DFT results

| Formula | Symmetry | Method | Vibrational free energy (50 K) [meV/atom] | Vibrational free energy (100 K) [meV/atom] | Vibrational free energy (200 K) [meV/atom] | Vibrational free energy (298 K) [meV/atom] | Vibrational free energy (600 K) [meV/atom] | Vibrational free energy (1000 K) [meV/atom] |
|---|---|---|---|---|---|---|---|---|
| SrCaZnSbP | Cmc21 | r²SCAN+rVV10 | 27 | 22 | 0.0 | -34 | -179 | -431 |
| trigonal V6C5 | - | r²SCAN | 85 | 84 | 80 | 69 | 5 | -133 |
| double perovskite Ca2CoReO6 | - | r²SCAN+U | 61 | 60 | 51 | 34 | -56 | -231 |
| CeVO3 | P21/c | r²SCAN+U | 61 | 59 | 50 | 32 | -58 | -233 |
| Gd2W4O15 | P21/c | r²SCAN | 69 | 66 | 54 | 33 | -65 | -250 |
| Cd2Si2AsP3 | C2 | r²SCAN | 45 | 42 | 27 | 2 | -113 | -324 |
| Mg4SnSi | R-3m | r²SCAN | 36 | 33 | 18 | -8 | -129 | -349 |
| Fe3O2(PO4)2 | P21/c | r²SCAN+U | 85 | 84 | 77 | 63 | -11 | -163 |
| MgCr4Se8 | F-43m | r²SCAN | 30 | 26 | 7 | -24 | -160 | -400 |
| MgCd4Se5 | I-4 | r²SCAN+rVV10 | 24 | 18 | -8 | -46 | -203 | -471 |
| Gd7YO12 | I212121 | r²SCAN | 54 | 52 | 41 | 21 | -77 | -265 |
| LiBrO4·3H2O | P63mc | r²SCAN+rVV10 | 168 | 167 | 159 | 146 | 76 | -61 |
| Ti4SiN3 | P63/mmc | r²SCAN | 68 | 67 | 61 | 47 | -31 | -190 |
| CH4CsN3 | Pnma | r²SCAN+rVV10 | 198 | 196 | 186 | 172 | 108 | -18 |
| Sr3AgPtO6 | R-3c | r²SCAN | 49 | 46 | 32 | 9 | -100 | -303 |
| double perovskite LiNd2OsO6 | - | r²SCAN | 62 | 60 | 50 | 32 | -59 | -237 |
| AgInZrS4 | Imma | r²SCAN | 33 | 28 | 8 | -22 | -158 | -398 |
| Bi2GeSe4 | R3m | r²SCAN+rVV10 | 19 | 11 | -17 | -58 | -226 | -510 |
| In2SnTeO8 | Cmmm | r²SCAN | 69 | 68 | 59 | 43 | -41 | -207 |
| LaZnInS3 | Pnma | r²SCAN | 27 | 21 | -2 | -36 | -185 | -442 |
| Pm2O3 | P-3m1 | r²SCAN | 53 | 50 | 38 | 17 | -85 | -278 |
| Mg2GaSbO6 | R3 | r²SCAN | 74 | 73 | 68 | 55 | -17 | -168 |
| ZnInON | Pca21 | r²SCAN | 59 | 57 | 46 | 26 | -71 | -255 |
| NaSr2IO6 | P21/c | r²SCAN | 62 | 60 | 49 | 30 | -65 | -246 |